Simulation summary

r2SCAN run on BaSr₄Ti₅O₁₅ (P4/mmm) finished: energy above the ground-state hull = 3 meV atom⁻¹, cohesive energy Ec = 6.45 eV per atom, density ρ = 5.31 g/cm3 [expt.: Ba0.2Sr0.8TiO3 (alloy, cubic perovskite, Pm-3m): density 5.317 g/cm³ (ceramic, X-ray (theoretical) density from measured unit cell volume, X-ray diffraction)]
r2SCAN run on ZnGaAlF₆ (P312) finished: E(VB) − E(VB−1) = 1.85 eV
HSE06 run on RbSrRhF₆ (Imma) finished: calculated smallest direct gap = 3.36 eV, calculated band gap including spin-orbit coupling = 3.32 eV
r2SCAN run on Sr₃Pd₄Sn₄ (Immm) finished: Sr 4d partial density of states at the Fermi level per eV per Sr atom = 0.36, Pd 4d partial density of states at the Fermi level per eV per Pd atom = 0.24, Sn 5s partial density of states at the Fermi level per eV per Sn atom = 0.033, Sn 5p partial density of states at the Fermi level per eV per Sn atom = 0.61